Computed values

Ca2RuAsO6 (C2/m) was studied in MS-PBEl, where its total magnetic moment per atom equals 0.1 μB/atom.